Relaxed structures from a DFT study of Sc on Au's site at the 1/2⟨110⟩ edge dislocation in Au (Fm-3m)

They can include metastable forms and reference structures, such as a clean host or a free molecule. Learned potentials proposed many of the starting structures, and made any amorphous part.

The defect in the dipole's cell (Au743Sc), relaxed in PBEsol with the first 504 atoms held:
744
Lattice="45.2454 0 0 0.075 28.1256 2.5003 0 0 10.0012" pbc="T T T"
Au 8.725 1.284 0.74
Au 23.876 1.319 0.722
Au 11.742 1.388 0.701
Au 14.77 1.437 0.68
Au 17.816 1.442 0.676
Au 20.855 1.407 0.688
Au 36.059 7.801 0.727
Au 38.954 7.782 0.73
Au 41.85 7.791 0.73
Au 44.748 7.834 0.726
Au 2.397 7.917 0.72
Au 30.279 7.947 0.721
Au 33.164 7.853 0.723
Au 5.265 8.04 0.729
Au 27.429 8.082 0.746
Au 2.692 1.002 0.824
Au 5.706 1.143 0.784
Au 8.085 8.195 0.786
Au 24.631 8.24 0.828
Au 41.935 0.827 0.868
Au 44.934 0.892 0.854
Au 10.857 8.327 0.906
Au 21.872 8.342 0.965
Au 19.122 8.338 1.106
Au 13.607 8.359 1.054
Au 16.362 8.323 1.15
Au 13.216 3.692 1.431
Au 16.287 3.703 1.404
Au 19.368 3.695 1.414
Au 7.133 3.493 1.539
Au 25.469 3.533 1.517
Au 10.166 3.622 1.484
Au 22.427 3.647 1.46
Au 37.453 3.122 1.637
Au 40.42 3.116 1.639
Au 1.121 3.234 1.616
Au 34.482 3.171 1.627
Au 43.388 3.154 1.634
Au 31.498 3.261 1.604
Au 4.117 3.352 1.584
Au 28.494 3.389 1.567
Au 40.397 10.148 1.553
Au 0.866 10.234 1.57
Au 43.256 10.17 1.56
Au 3.706 10.35 1.588
Au 6.524 10.511 1.628
Au 26.188 10.561 1.65
Au 0.771 17.392 1.59
Au 9.333 10.673 1.691
Au 23.378 10.706 1.72
Au 3.58 17.543 1.659
Au 6.395 17.71 1.705
Au 9.23 17.838 1.727
Au 12.082 17.915 1.736
Au 14.941 17.947 1.742
Au 17.8 17.95 1.741
Au 20.657 17.926 1.733
Au 12.148 10.764 1.77
Au 14.959 10.774 1.836
Au 17.758 10.766 1.849
Au 20.563 10.766 1.799
Au 14.734 5.961 2.128
Au 17.836 5.956 2.11
Au 11.62 5.932 2.216
Au 20.948 5.943 2.174
Au 27.104 5.74 2.337
Au 8.536 5.837 2.303
Au 24.056 5.868 2.272
Au 38.944 5.437 2.425
Au 33.065 5.519 2.405
Au 36.009 5.46 2.419
Au 41.877 5.451 2.424
Au 44.818 5.5 2.414
Au 2.53 5.586 2.391
Au 30.101 5.614 2.378
Au 5.511 5.705 2.356
Au 44.653 12.575 2.41
Au 2.242 12.672 2.435
Au 22.379 27.209 2.439
Au 13.37 27.258 2.431
Au 16.373 27.289 2.425
Au 19.377 27.273 2.427
Au 5.064 12.825 2.466
Au 7.881 12.995 2.504
Au 10.707 13.117 2.546
Au 2.024 19.863 2.49
Au 4.35 26.916 2.527
Au 7.366 27.061 2.485
Au 10.372 27.181 2.451
Au 22.01 13.134 2.558
Au 13.537 13.169 2.586
Au 16.361 13.175 2.608
Au 19.182 13.169 2.596
Au 4.832 20.02 2.564
Au 7.691 20.152 2.58
Au 10.581 20.245 2.574
Au 13.479 20.298 2.568
Au 16.376 20.317 2.565
Au 19.271 20.307 2.564
Au 43.558 26.692 2.604
Au 1.331 26.782 2.569
Au 10.233 1.343 3.22
Au 25.387 1.255 3.243
Au 13.253 1.419 3.188
Au 16.292 1.444 3.176
Au 19.338 1.43 3.18
Au 22.366 1.37 3.203
Au 34.611 7.822 3.225
Au 37.507 7.788 3.229
Au 40.402 7.783 3.231
Au 43.299 7.808 3.229
Au 0.952 7.87 3.223
Au 31.719 7.895 3.221
Au 3.836 7.973 3.221
Au 28.848 8.009 3.228
Au 6.682 8.115 3.25
Au 1.189 0.941 3.341
Au 4.198 1.07 3.305
Au 7.216 1.216 3.263
Au 26.023 8.162 3.279
Au 9.475 8.27 3.34
Au 0.808 15.003 3.265
Au 3.63 15.142 3.306
Au 6.448 15.313 3.343
Au 43.435 0.854 3.363
Au 23.248 8.304 3.393
Au 9.273 15.454 3.371
Au 12.109 15.536 3.394
Au 20.619 15.545 3.396
Au 14.947 15.566 3.411
Au 17.783 15.567 3.412
Au 6.047 22.423 3.434
Au 9.021 22.534 3.402
Au 11.973 22.612 3.381
Au 20.78 22.63 3.375
Au 14.911 22.654 3.371
Au 17.844 22.66 3.369
Au 12.233 8.358 3.48
Au 20.498 8.352 3.541
Au 3.036 22.29 3.481
Au 14.983 8.34 3.616
Au 17.743 8.322 3.647
Au 45.214 22.181 3.556
Au 14.748 3.701 3.913
Au 17.829 3.701 3.905
Au 20.9 3.68 3.934
Au 26.984 3.461 4.044
Au 8.648 3.562 4.013
Au 23.95 3.597 3.988
Au 11.689 3.666 3.956
Au 35.969 3.141 4.133
Au 38.937 3.113 4.139
Au 41.903 3.13 4.138
Au 32.992 3.211 4.118
Au 44.876 3.189 4.128
Au 2.616 3.289 4.102
Au 29.999 3.321 4.088
Au 5.622 3.421 4.063
Au 41.827 10.155 4.056
Au 44.685 10.196 4.064
Au 2.288 10.285 4.078
Au 5.117 10.426 4.105
Au 2.176 17.46 4.127
Au 7.929 10.596 4.157
Au 24.784 10.642 4.183
Au 10.74 10.73 4.23
Au 4.986 17.629 4.186
Au 7.81 17.78 4.218
Au 10.655 17.883 4.233
Au 13.511 17.936 4.24
Au 19.228 17.942 4.238
Au 22.084 17.901 4.227
Au 16.371 17.952 4.243
Au 4.433 24.638 4.248
Au 7.445 24.777 4.207
Au 10.434 24.886 4.177
Au 22.317 24.912 4.167
Au 13.409 24.956 4.161
Au 16.376 24.985 4.156
Au 19.343 24.97 4.157
Au 21.971 10.748 4.261
Au 13.555 10.776 4.307
Au 19.159 10.769 4.331
Au 1.404 24.503 4.301
Au 16.359 10.767 4.351
Au 16.286 5.958 4.608
Au 19.389 5.955 4.633
Au 22.508 5.913 4.725
Au 13.179 5.955 4.667
Au 7.017 5.772 4.833
Au 25.588 5.808 4.809
Au 10.07 5.893 4.764
Au 37.477 5.444 4.924
Au 40.41 5.44 4.926
Au 1.049 5.539 4.904
Au 34.539 5.485 4.914
Au 43.346 5.471 4.921
Au 4.016 5.642 4.875
Au 31.586 5.562 4.893
Au 28.608 5.674 4.86
Au 43.234 12.549 4.899
Au 0.826 12.616 4.923
Au 0.639 19.795 4.93
Au 11.871 27.226 4.939
Au 20.878 27.247 4.931
Au 14.871 27.28 4.927
Au 17.875 27.287 4.926
Au 3.654 12.743 4.95
Au 6.472 12.912 4.985
Au 9.293 13.065 5.025
Au 23.424 13.094 5.036
Au 3.421 19.942 5.036
Au 2.84 26.845 5.049
Au 5.859 26.99 5.006
Au 8.871 27.126 4.967
Au 23.88 27.16 4.952
Au 12.122 13.151 5.067
Au 14.95 13.175 5.101
Au 17.771 13.173 5.106
Au 20.595 13.158 5.079
Au 6.256 20.09 5.077
Au 9.134 20.204 5.078
Au 12.03 20.277 5.071
Au 14.928 20.312 5.066
Au 17.823 20.316 5.064
Au 20.719 20.291 5.065
Au 45.068 26.729 5.089
Au 8.725 1.284 5.741
Au 23.876 1.319 5.722
Au 11.742 1.388 5.702
Au 14.77 1.437 5.68
Au 17.816 1.442 5.676
Au 20.855 1.407 5.689
Au 36.059 7.801 5.728
Au 38.954 7.782 5.73
Au 41.85 7.791 5.731
Au 44.748 7.834 5.727
Au 2.397 7.917 5.721
Au 30.279 7.947 5.722
Au 33.164 7.853 5.723
Au 5.265 8.04 5.729
Au 27.429 8.082 5.746
Au 44.638 14.96 5.743
Au 2.692 1.002 5.825
Au 5.706 1.143 5.785
Au 8.085 8.195 5.787
Au 24.631 8.24 5.829
Au 2.22 15.065 5.786
Au 5.039 15.228 5.826
Au 41.935 0.827 5.868
Au 44.934 0.892 5.855
Au 10.857 8.327 5.907
Au 7.859 15.39 5.858
Au 10.69 15.503 5.884
Au 22.037 15.52 5.884
Au 13.528 15.556 5.904
Au 16.365 15.569 5.914
Au 19.2 15.56 5.907
Au 7.538 22.482 5.917
Au 10.499 22.578 5.89
Au 13.443 22.638 5.875
Au 19.311 22.649 5.871
Au 22.252 22.601 5.881
Au 16.378 22.661 5.87
Au 21.872 8.342 5.966
Au 1.511 22.229 6.014
Au 4.548 22.358 5.955
Au 19.122 8.338 6.106
Au 13.607 8.359 6.054
Au 16.362 8.323 6.15
Au 13.216 3.692 6.431
Au 16.287 3.703 6.404
Au 19.368 3.695 6.415
Au 7.133 3.493 6.54
Au 25.469 3.533 6.517
Au 10.166 3.622 6.485
Au 22.427 3.648 6.46
Au 37.453 3.122 6.637
Au 40.42 3.116 6.64
Au 1.121 3.234 6.617
Au 34.482 3.171 6.628
Au 43.388 3.154 6.635
Au 31.498 3.261 6.605
Au 4.117 3.352 6.585
Au 28.494 3.389 6.568
Au 40.397 10.148 6.554
Au 0.866 10.234 6.57
Au 43.256 10.17 6.56
Au 3.706 10.35 6.589
Au 6.524 10.511 6.628
Au 26.188 10.561 6.65
Au 0.771 17.392 6.591
Au 9.333 10.673 6.692
Au 23.378 10.706 6.721
Au 3.58 17.543 6.66
Au 6.395 17.71 6.705
Au 9.23 17.838 6.727
Au 12.082 17.915 6.737
Au 14.941 17.947 6.742
Au 17.8 17.95 6.742
Au 20.657 17.926 6.733
Au 5.942 24.71 6.727
Au 8.942 24.836 6.69
Au 11.923 24.926 6.667
Au 20.829 24.947 6.661
Au 14.893 24.976 6.658
Au 17.859 24.983 6.656
Au 12.148 10.764 6.77
Au 14.959 10.774 6.837
Au 17.758 10.766 6.85
Au 20.563 10.766 6.8
Au 45.129 24.45 6.829
Au 2.92 24.567 6.774
Au 14.734 5.961 7.129
Au 17.836 5.956 7.11
Au 11.62 5.933 7.217
Au 20.948 5.943 7.175
Au 27.104 5.74 7.338
Au 8.536 5.837 7.304
Au 24.056 5.868 7.272
Au 38.944 5.437 7.426
Au 33.065 5.519 7.405
Au 36.009 5.46 7.42
Au 41.877 5.451 7.425
Au 44.818 5.5 7.414
Au 2.53 5.586 7.392
Au 30.101 5.614 7.378
Au 5.511 5.705 7.356
Au 44.653 12.575 7.411
Au 2.242 12.672 7.436
Au 22.379 27.209 7.44
Au 13.37 27.258 7.432
Au 16.373 27.289 7.426
Au 19.377 27.273 7.427
Au 5.064 12.825 7.467
Au 7.881 12.995 7.505
Au 10.707 13.117 7.547
Au 2.024 19.863 7.491
Au 4.35 26.916 7.527
Au 7.366 27.061 7.486
Au 10.372 27.181 7.452
Au 22.01 13.134 7.559
Au 13.537 13.169 7.587
Au 16.361 13.175 7.608
Au 19.182 13.169 7.597
Au 4.832 20.02 7.564
Au 7.691 20.152 7.581
Au 10.581 20.245 7.575
Au 13.479 20.298 7.568
Au 16.376 20.317 7.565
Au 19.271 20.307 7.565
Au 43.558 26.692 7.604
Au 1.331 26.782 7.57
Au 10.233 1.343 8.22
Au 25.387 1.255 8.244
Au 13.253 1.419 8.188
Au 16.292 1.444 8.177
Au 19.338 1.43 8.18
Au 22.366 1.37 8.203
Au 34.611 7.822 8.226
Au 37.507 7.788 8.23
Au 40.402 7.783 8.231
Au 43.299 7.808 8.229
Au 0.952 7.87 8.224
Au 31.719 7.895 8.221
Au 3.836 7.973 8.222
Au 28.848 8.009 8.229
Au 1.189 0.941 8.341
Au 4.198 1.07 8.306
Au 7.216 1.216 8.263
Au 6.682 8.115 8.25
Au 26.023 8.162 8.279
Au 9.475 8.27 8.34
Au 0.808 15.003 8.265
Au 3.63 15.142 8.307
Au 6.448 15.313 8.344
Au 43.435 0.854 8.364
Au 23.248 8.304 8.393
Au 9.273 15.454 8.372
Au 12.109 15.536 8.395
Au 20.619 15.545 8.397
Au 14.947 15.566 8.411
Au 17.783 15.567 8.413
Au 6.047 22.423 8.435
Au 9.021 22.534 8.402
Au 11.973 22.612 8.381
Au 20.78 22.63 8.375
Au 14.911 22.654 8.372
Au 17.844 22.66 8.37
Au 12.233 8.358 8.481
Au 20.498 8.352 8.541
Au 3.036 22.29 8.481
Au 14.983 8.34 8.616
Au 17.743 8.322 8.647
Au 45.214 22.181 8.557
Au 14.749 3.701 8.913
Au 17.829 3.701 8.905
Au 20.9 3.68 8.934
Au 26.984 3.461 9.044
Au 8.648 3.562 9.013
Au 23.95 3.597 8.989
Au 11.689 3.666 8.957
Au 35.969 3.141 9.134
Au 38.937 3.113 9.139
Au 41.903 3.13 9.139
Au 32.992 3.211 9.118
Au 44.876 3.189 9.128
Au 2.616 3.289 9.102
Au 29.999 3.321 9.088
Au 5.622 3.421 9.064
Au 41.827 10.155 9.056
Au 44.685 10.196 9.065
Au 2.288 10.285 9.078
Au 5.117 10.426 9.106
Au 2.176 17.46 9.128
Au 7.928 10.596 9.157
Au 24.784 10.642 9.183
Au 10.74 10.73 9.23
Au 4.986 17.629 9.186
Au 7.81 17.78 9.219
Au 10.655 17.883 9.233
Au 13.511 17.936 9.24
Au 19.228 17.942 9.238
Au 22.084 17.901 9.227
Au 16.371 17.952 9.243
Au 4.433 24.638 9.249
Au 7.445 24.777 9.207
Au 10.434 24.886 9.177
Au 22.317 24.912 9.168
Au 13.409 24.956 9.161
Au 16.376 24.985 9.156
Au 19.343 24.97 9.158
Au 21.971 10.748 9.261
Au 13.555 10.776 9.308
Au 19.159 10.769 9.332
Au 1.404 24.503 9.301
Au 16.359 10.767 9.352
Au 16.286 5.958 9.609
Au 19.389 5.955 9.633
Au 22.508 5.913 9.726
Au 13.179 5.955 9.667
Au 7.017 5.772 9.833
Au 25.588 5.808 9.81
Au 10.07 5.893 9.765
Au 37.477 5.444 9.924
Au 40.41 5.44 9.926
Au 1.049 5.539 9.905
Au 34.539 5.485 9.914
Au 43.346 5.471 9.921
Au 4.016 5.642 9.875
Au 31.586 5.562 9.893
Au 28.608 5.674 9.86
Au 43.234 12.549 9.9
Au 0.826 12.616 9.923
Au 0.639 19.795 9.93
Au 11.871 27.226 9.94
Au 20.878 27.247 9.932
Au 14.871 27.28 9.928
Au 17.875 27.287 9.926
Au 3.654 12.743 9.951
Au 6.472 12.912 9.985
Au 9.293 13.065 10.026
Au 23.424 13.094 10.037
Au 3.421 19.942 10.036
Au 2.84 26.845 10.049
Au 5.859 26.99 10.006
Au 8.871 27.126 9.967
Au 23.88 27.16 9.953
Au 12.122 13.151 10.068
Au 14.95 13.175 10.101
Au 17.771 13.173 10.107
Au 20.595 13.158 10.08
Au 6.256 20.09 10.078
Au 9.134 20.204 10.079
Au 12.03 20.277 10.071
Au 14.928 20.312 10.066
Au 17.823 20.316 10.065
Au 20.719 20.291 10.066
Au 45.068 26.729 10.089
Au 44.638 14.96 10.743
Au 2.22 15.065 10.787
Au 5.039 15.228 10.826
Au 7.859 15.39 10.859
Au 10.69 15.503 10.884
Au 22.037 15.52 10.884
Au 13.528 15.556 10.905
Au 16.365 15.569 10.915
Au 19.2 15.56 10.907
Au 7.538 22.482 10.917
Au 10.499 22.578 10.89
Au 13.443 22.638 10.875
Au 19.311 22.649 10.872
Au 22.252 22.601 10.882
Au 16.378 22.661 10.87
Au 1.511 22.229 11.014
Au 4.548 22.358 10.956
Au 5.941 24.71 11.727
Au 8.942 24.836 11.691
Au 11.923 24.926 11.668
Au 20.829 24.947 11.661
Au 14.893 24.976 11.658
Au 17.859 24.983 11.656
Au 45.129 24.45 11.829
Au 2.92 24.567 11.774
Au 32.925 0.918 0.843
Au 29.913 1.04 0.811
Au 26.895 1.185 0.766
Au 35.93 0.839 0.862
Au 38.931 0.806 0.869
Au 34.681 10.188 1.562
Au 37.538 10.152 1.554
Au 31.834 10.266 1.576
Au 29.003 10.393 1.603
Au 31.984 17.465 1.593
Au 29.163 17.58 1.649
Au 26.345 17.743 1.695
Au 23.509 17.86 1.718
Au 36.265 19.725 2.24
Au 41.786 19.75 2.217
Au 39.045 19.774 2.158
Au 36.142 12.544 2.392
Au 38.979 12.527 2.381
Au 41.815 12.535 2.389
Au 33.306 12.603 2.415
Au 30.478 12.716 2.442
Au 44.52 19.749 2.359
Sc 33.514 19.803 2.385
Au 27.657 12.873 2.476
Au 24.838 13.034 2.514
Au 30.731 19.899 2.489
Au 27.883 20.052 2.548
Au 28.398 26.956 2.512
Au 25.384 27.098 2.469
Au 25.036 20.18 2.568
Au 22.158 20.264 2.566
Au 34.447 26.717 2.595
Au 37.474 26.655 2.617
Au 40.524 26.654 2.621
Au 31.414 26.822 2.56
Au 37.576 14.922 3.192
Au 40.397 14.92 3.194
Au 43.223 14.934 3.222
Au 34.749 14.954 3.224
Au 34.429 0.878 3.349
Au 31.423 0.974 3.328
Au 28.399 1.117 3.295
Au 31.925 15.047 3.263
Au 29.104 15.186 3.304
Au 26.284 15.353 3.341
Au 37.433 0.819 3.367
Au 40.431 0.807 3.368
Au 23.455 15.479 3.37
Au 26.694 22.458 3.417
Au 23.728 22.564 3.392
Au 29.695 22.331 3.464
Au 35.78 22.121 3.584
Au 32.758 22.229 3.561
Au 38.976 22.137 3.698
Au 42.097 22.142 3.662
Au 38.998 17.329 3.946
Au 36.199 17.316 3.986
Au 41.8 17.319 3.979
Au 33.382 17.391 4.045
Au 38.968 10.147 4.053
Au 33.256 10.219 4.068
Au 36.109 10.165 4.058
Au 30.416 10.323 4.087
Au 27.594 10.474 4.123
Au 44.61 17.344 4.052
Au 30.567 17.501 4.126
Au 27.757 17.668 4.177
Au 24.928 17.81 4.209
Au 28.309 24.679 4.235
Au 25.305 24.812 4.194
Au 31.312 24.567 4.301
Au 34.389 24.446 4.352
Au 37.419 24.37 4.37
Au 40.53 24.392 4.392
Au 43.605 24.416 4.357
Au 37.638 19.764 4.676
Au 40.392 19.768 4.672
Au 34.889 19.733 4.814
Au 43.138 19.737 4.783
Au 37.56 12.535 4.885
Au 40.396 12.53 4.884
Au 34.724 12.567 4.903
Au 31.891 12.651 4.927
Au 32.137 19.845 4.916
Au 29.067 12.789 4.958
Au 26.249 12.959 4.994
Au 29.329 19.983 5.009
Au 29.892 26.901 5.045
Au 26.888 27.03 4.992
Au 26.492 20.124 5.068
Au 23.613 20.228 5.068
Au 38.988 26.641 5.115
Au 35.966 26.681 5.108
Au 42.041 26.666 5.115
Au 32.931 26.76 5.076
Au 36.162 14.933 5.709
Au 38.985 14.926 5.689
Au 41.809 14.924 5.705
Au 32.925 0.918 5.844
Au 29.915 1.039 5.811
Au 26.895 1.183 5.77
Au 33.336 14.979 5.751
Au 30.515 15.106 5.786
Au 27.696 15.273 5.823
Au 35.928 0.84 5.864
Au 38.934 0.809 5.871
Au 24.871 15.424 5.855
Au 28.19 22.394 5.94
Au 25.211 22.514 5.905
Au 31.213 22.268 5.996
Au 34.345 22.17 6.113
Au 43.654 22.153 6.112
Au 37.408 22.135 6.165
Au 40.53 22.14 6.187
Au 34.787 17.339 6.521
Au 37.596 17.333 6.462
Au 40.394 17.328 6.453
Au 43.202 17.324 6.513
Au 34.682 10.186 6.561
Au 37.539 10.152 6.554
Au 31.834 10.263 6.575
Au 29.002 10.393 6.603
Au 31.976 17.432 6.586
Au 29.165 17.587 6.653
Au 26.346 17.745 6.694
Au 23.509 17.861 6.72
Au 26.804 24.748 6.716
Au 23.808 24.867 6.679
Au 32.858 24.479 6.807
Au 29.817 24.606 6.768
Au 35.923 24.416 6.873
Au 38.979 24.389 6.888
Au 42.069 24.399 6.878
Au 41.762 19.749 7.214
Au 39.004 19.78 7.157
Au 36.262 19.749 7.262
Au 36.142 12.544 7.393
Au 38.978 12.531 7.381
Au 41.815 12.535 7.389
Au 33.307 12.593 7.419
Au 30.478 12.711 7.442
Au 44.508 19.75 7.358
Au 33.5 19.774 7.377
Au 27.657 12.873 7.475
Au 24.838 13.034 7.515
Au 30.719 19.897 7.474
Au 28.397 26.957 7.519
Au 25.383 27.099 7.472
Au 27.92 20.057 7.552
Au 25.055 20.181 7.567
Au 22.167 20.264 7.567
Au 34.441 26.725 7.58
Au 37.479 26.665 7.62
Au 40.518 26.652 7.615
Au 31.42 26.817 7.557
Au 37.576 14.928 8.195
Au 40.397 14.922 8.192
Au 43.223 14.935 8.223
Au 34.751 14.952 8.229
Au 31.422 0.974 8.329
Au 28.407 1.109 8.291
Au 31.924 15.038 8.268
Au 29.102 15.183 8.306
Au 26.284 15.353 8.339
Au 37.429 0.816 8.369
Au 40.435 0.811 8.371
Au 34.427 0.875 8.355
Au 23.455 15.479 8.371
Au 26.702 22.457 8.424
Au 23.728 22.562 8.39
Au 32.746 22.211 8.523
Au 29.71 22.321 8.474
Au 38.983 22.142 8.695
Au 42.09 22.14 8.655
Au 35.884 22.154 8.66
Au 38.999 17.331 8.948
Au 36.194 17.332 8.988
Au 41.797 17.321 8.977
Au 38.97 10.143 9.051
Au 33.256 10.215 9.071
Au 36.108 10.163 9.058
Au 30.417 10.321 9.088
Au 27.593 10.47 9.122
Au 44.61 17.346 9.051
Au 33.38 17.371 9.053
Au 30.566 17.497 9.123
Au 27.755 17.666 9.175
Au 24.929 17.809 9.209
Au 28.315 24.674 9.239
Au 25.304 24.81 9.195
Au 31.342 24.538 9.29
Au 34.38 24.459 9.317
Au 37.453 24.402 9.393
Au 40.531 24.395 9.391
Au 43.603 24.414 9.355
Au 37.629 19.765 9.706
Au 40.386 19.771 9.663
Au 43.135 19.737 9.782
Au 34.864 19.756 9.834
Au 37.565 12.523 9.882
Au 40.397 12.529 9.883
Au 34.723 12.567 9.903
Au 31.89 12.652 9.929
Au 32.114 19.825 9.94
Au 29.063 12.78 9.957
Au 26.248 12.958 9.994
Au 29.324 19.975 10.036
Au 29.912 26.883 10.036
Au 26.891 27.028 9.992
Au 26.487 20.122 10.059
Au 23.612 20.228 10.068
Au 35.955 26.682 10.107
Au 39.001 26.654 10.124
Au 42.043 26.666 10.113
Au 32.93 26.761 10.077
Au 36.169 14.919 10.704
Au 38.989 14.918 10.688
Au 41.809 14.924 10.705
Au 33.335 14.993 10.75
Au 30.509 15.102 10.785
Au 27.694 15.268 10.824
Au 24.871 15.423 10.856
Au 28.203 22.391 10.944
Au 25.207 22.513 10.903
Au 31.258 22.259 11.019
Au 34.271 22.183 11.062
Au 43.652 22.151 11.109
Au 37.449 22.141 11.192
Au 40.544 22.139 11.191
Au 37.603 17.318 11.454
Au 40.4 17.326 11.457
Au 43.203 17.323 11.511
Au 34.787 17.355 11.52
Au 26.807 24.745 11.711
Au 23.809 24.867 11.679
Au 32.862 24.499 11.829
Au 29.83 24.603 11.758
Au 35.904 24.406 11.854
Au 38.994 24.395 11.901
Au 42.074 24.4 11.879
